DFT results

methylated amorphous SiO2 (a model of SiOCH), with 2.8 Si-CH3 and 1.4 OH per nm², reaction tBuCOOH → C5H10O2(CH3)* (in which the surface's Si-C bond parts, with what it took from the surface in brackets; tBuCOOH = pivalic acid), 1.45 nm² cell, gas at 10 Pa by transition-state theory on HSE06-D3(BJ)//r2SCAN+rVV10 (remark: r2SCAN+rVV10 missed its lab check on sticking probabilities; one patch of a glass that a learned potential made; the slab may have a lower form; with estimated vibrations) → log10 of the net rate per site in s⁻¹, ignoring competing reactions (150 °C) -31.8, log10 of the net rate per site in s⁻¹, ignoring competing reactions (250 °C) -26.0, log10 of the net rate per site in s⁻¹, ignoring competing reactions (350 °C) -22.0, log10 of the net rate per site in s⁻¹, ignoring competing reactions (450 °C) -19.2